Simulation summary

Task: estimate the SCAN result for a B_C center (site 2 of 3) in ordered Ta0.8Nb0.2C [No. 166] (20% B).
Answer: density of states within about 0.4 eV of the Fermi level 0.307 states/eV per atom

Task: estimate the PBE result for a substitutional vanadium impurity at the Hf site in a sheet of HfSTe (under +2% of biaxial strain in its plane, 14.3% V) (remark: doubtful).
Answer: work function 5.11 eV

Q: What does PBEsol give for a Ga_Zn center (next to 4 S) in MgZn3S3Se [No. 160] (1 in 12) (remark: doubtful: the moment doesn't fit the electron count, so bands are partly filled on this k-mesh)?
A: The net spin moment of the cell is 0.636 μB and the largest spin moment on one atom is 0.177 μB.

Q: What does LDA give for a neutral Va_Ga center (5-fold site) in K2Ga3 [No. 139] (30-atom cell, K-rich)?
A: The formation energy is 0.91 eV.

Q: What does HSEsol give for the (111) surface of K2S [Fm-3m] (12.9 Å film)?
A: The ionization energy is 3.92 eV.

Q: What does SevenNet-0 (machine-learned potential) give for TaSi2 [No. 139]?
A: The formation energy is -0.33 eV/atom.
In the lab, TaSi2 (hexagonal, P6222) shows a formation enthalpy of -119.2 kJ/mol.

Q: What does r²SCAN give for HfTiZr2O8 [No. 21] (remark: doubtful: the cell and its end members may not have kept one structure)?
A: The energy of mixing from HfZrO4 and TiZrO4 in the I-4m2 structure is 3.928 meV/atom.

Task: estimate the PET-OMAD-S (machine-learned potential) result for a (001) slab of TiGeSi [No. 15] (4.3 Å film).
Answer: surface energy 1.68 J/m2

Task: estimate the PBE result for a (11-20) slab of ordered GeS0.5Te0.5 [No. 160] (10.0 Å film).
Answer: ionization energy 4.66 eV

Task: estimate the PBEsol result for a (11-20) slab of wurtzite MgO (6.6 Å film).
Answer: ionization energy 5.70 eV
As measured, MgO (Fm-3m) has an ionisation energy of 6.7 eV (MIES).

Q: What does PBEsol give for VIr3 [No. 139]?
A: The lattice constant a is 3.802 Å, the lattice constant c is 7.574 Å, the density is 19.04 g/cm³, the mean distance to the nearest neighbour is 2.683 Å and the shortest distance between two atoms is 2.683 Å.

Q: What does r²SCAN+rVV10 give for the (001) surface of HfZr2CN2 [Immm] (9.8 Å film)?
A: The work function is 2.48 eV.

Q: What does SCAN give for a sheet of SnGeBi4Te8 [P-1] (2 layers)?
A: The ionization energy is 5.07 eV.

Q: What does PET-OMat-S (machine-learned potential) give for RuCoAl2 [No. 4]?
A: The bulk modulus is 172 GPa.

Task: estimate the PBE+D3(BJ) result for Se2S [No. 5].
Answer: volume 23.5 Å³/atom

Q: What does PBEsol give for HfZrTa2O8 [No. 82] (remark: doubtful)?
A: The density of states within about 0.4 eV of the Fermi level is 0.609 states/eV per atom.